Simulation summary

- third transition state in the aqueous cleavage of the Si-O bond of Si(CH3)2(OH)-OSiH3 (a cluster model of a low-k organosilicate) by HF, 3 further explicit waters, etchant at 1 mol/L, associative path; at this point: Si-O breaks and H transfer: B3LYP-D4/C-PCM internuclear distance of the scissile Si–O bond to the leaving group 1.957 Å, modulus of the imaginary frequency ω_i 342 1/cm
- a-In–Ga–Zn–O with cation ratio In:Ga:Zn = 1:1:2, Zn atom (bonded to 4 O at 1.92 to 1.97 Å), defect-free, quenched sample 5: DFT-r2SCAN (remark: such values missed their lab check; a learned potential made the glass) C_Q(⁶⁷Zn) 24.3 MHz, EFG asymmetry parameter η 0.27
- 4H-SiC(0001), with one H on each top Si atom, after adsorbing 4.1 HCl per nm², removal of one surface atom as SiHCl2(g), 0.98 nm² cell: rev-vdW-DF2//r2SCAN+rVV10 (remark: not checked against measurements; a rebuilt layer, which a real surface needn't reach; an upper bound; on the hexagonally stacked one of this polytype's two terraces) E_rem, lowest value among the sites found, any ligands sourced from the surface 3.86 eV
- Si(111) with a full layer of H, one on each top Si atom, etch step (*Si)2SiF2 + H2O(g) → (*Si)SiF2(OH) + *SiH (H2O breaking the Si-Si back bond; once the site has reacted with 1 HF), 1.15 nm² cell: ωB97M-V//r2SCAN+rVV10 with a CCSD(T) cluster correction (remark: not checked against measurements) reactant adsorption energy before reaction (negative means binding) -0.20 eV, reaction energy relative to the separated reactants -0.82 eV
- O⁻ + MoO(OH)₂⁺ ion-pair channel of gas-phase MoO₂(OH)₂ under electron impact: B2GP-PLYP-D3(BJ)//ωB97X-D3(BJ) (remark: not checked against measurements) E_th (thermochemical, 0 K) 13.20 eV
- Hf₀.₅Zr₀.₅O₂ (Pca2₁) doped with Si at 6.25% of the cation sublattice, stress-free, one quasi-random Hf15Zr15Si2O64 cell, single domain, axis 1 the long one and 3 along the polarization as counted from fluorite: DFT-r2SCAN (remark: not checked against measurements) C44 80 GPa, C55 3 GPa, C66 87 GPa
- vapor-phase elimination of atomic F from CF₃OCHF₂ to give CF₃OCHF, parent molecule: difluoromethyl trifluoromethyl ether: ωB97M-V//ωB97X-D3(BJ) (remark: not checked against measurements) bond dissociation energy D_0 5.30 eV
- amorphous In-Ga-Zn oxide (In:Ga:Zn = 1:3:2), Ga atom (bonded to 4 O at 1.80 to 1.85 Å), defect-free, quenched sample 2: HSE06 on r2SCAN geometries (remark: such values missed their lab check; a learned potential made the glass) ⁷¹Ga quadrupole coupling constant (C_Q) -13.9 MHz
- Ti in P63/mmc, in tension along [10-10], other stresses relaxed: DFT-r2SCAN (remark: in r2SCAN the structure is unstable, or nearly so, even before it's strained; run without spin, though a magnetic state lies lower at the highest stress; sensitive to the electronic smearing) true axial stress σ_t under 15% tensile strain 11.4 GPa, true axial stress σ_t under 17.5% tensile strain 12.0 GPa, true axial stress σ_t under 20% tensile strain 12.4 GPa, true axial stress σ_t under 22.5% tensile strain 12.1 GPa, true axial stress σ_t under 25% tensile strain 11.5 GPa
- PrScO₃ with the perovskite structure, stress-free, space group Pnma, pseudocubic axes a ≤ b ≤ c: DFT (LDA) (remark: this method missed its lab check) lattice constant a 3.962 Å, lattice parameter b 3.985 Å, c-axis lattice constant 3.985 Å, V_cell/Z 62.86 Å3
- LaPd in Cmcm, r2SCAN structure, axes a < c < b: LAK (ρ₀λ)_a, constant mean free path 13.0 ×10⁻¹⁶ Ω m², ρ₀λ product along b (constant mean free path approximation) 17.5 ×10⁻¹⁶ Ω m², product of bulk resistivity and electron mean free path for current along c, with constant mean free path 9.38 ×10⁻¹⁶ Ω m², resistivity-mean free path product ρλ in the constant-λ approximation (from the orientationally averaged conductivity) 12.5 ×10⁻¹⁶ Ω m²
- an adlayer of OH on Al-terminated γ-TiAl(110), 1.37 nm² cell: RPBE//rev-vdW-DF2 (remark: not checked against measurements) ΔE_f per adsorbate at 0.7 nm^-2 vs. H₂O(g) and H₂(g), mean -0.87 eV, ΔE_f per adsorbate at 2.2 nm^-2 vs. H₂O(g) and H₂(g), mean -0.98 eV, ΔE_f per adsorbate at 8.8 nm^-2 vs. H₂O(g) and H₂(g), mean -1.02 eV, ΔE_f per adsorbate at 11.0 nm^-2 vs. H₂O(g) and H₂(g), mean -1.02 eV, ΔE_f per adsorbate at 13.1 nm^-2 vs. H₂O(g) and H₂(g), mean -0.98 eV